rev-vdW-DF2 predicts that a single Zn adatom on uncoated RuAl(110) has an adatom–Ru bond length (shortest) at the lowest-barrier diffusion transition state of 2.40 Å, a height above the topmost atom of the clean surface at the saddle point of the lowest-barrier hop of 2.40 Å, a QTAIM (Bader) charge at the saddle point of the lowest-barrier hop of 0.17 e and an absolute Hirshfeld spin moment of the adatom at the saddle point of the easiest hop of 0.00 μB.
DFT (PBEsol) gives a single Ga adatom on Ru(10-10) a d_min(adatom–Ru) at the lowest-energy adsorption site of 2.56 Å, a height h at the preferred adsorption site, above the top atom of the clean surface of 1.49 Å, a QTAIM (Bader) charge at the minimum-energy site of 0.26 e and an adatom local spin magnetic moment, magnitude, by Hirshfeld analysis at the energetically most favorable site of 0.00 μB.
rev-vdW-DF2 gives a single Pt adatom on bare RuO2(110) an adatom–Ru bond length (shortest) at the lowest-barrier diffusion transition state of 2.32 Å, a height above the topmost atom of the clean surface at the saddle point of the lowest-barrier hop of 1.20 Å, a QTAIM (Bader) charge at the saddle point of the lowest-barrier hop of -0.12 e and an absolute Hirshfeld spin moment of the adatom at the saddle point of the easiest hop of 0.22 μB.